## AlN(0001) with 75% F coverage relative to the top-layer Al sites, surface Al atom (bonded to 3 N and F; 1.8 Å below the adsorbate-free surface's top heavy atom; one of 2 alike) beside intact adsorbed MeOH, adsorbate coverage of 1.00 per nm²
r2SCAN ΔSCF on r2SCAN+rVV10 geometries results
remark: its lab check passed, but had no case like this; the slab has an unscreened polarization field; a bond of the surface opens
final-state contribution to the Al 2p3/2 core-level shift relative to the substrate peak: 0.28 eV